formula  space group  system  method  mean atomic volume [A^3/atom]
ordered GaP0.5As0.5  Pmc2_1  +3.6% axial strain in the [010] direction  DFT (PBE)  22.7
ordered Hf0.5Ti0.5O2  Pmn2_1  -  DFT (PBEsol)  18.5
B4C3  R-3m  -  DFT (PBE)  6.3
Hg4TeSe2S  P-42m  -  PET-OMat-S+D3(BJ) (machine-learned potential)  30.0